Simulation summary

ZrTaNbSb (I4/mmm) by DFT-PBEsol -> bulk modulus 156 GPa
V2CoNi3 (P4/mmm) by DFT-r2SCAN -> elastic constant C13 172.6 GPa, elastic constant C33 350.7 GPa, elastic constant C44 138.2 GPa, largest spin moment on one atom 2.039 μB, Poisson's ratio (Hill average) 0.335, longitudinal speed of sound in a polycrystal 6.118 km/s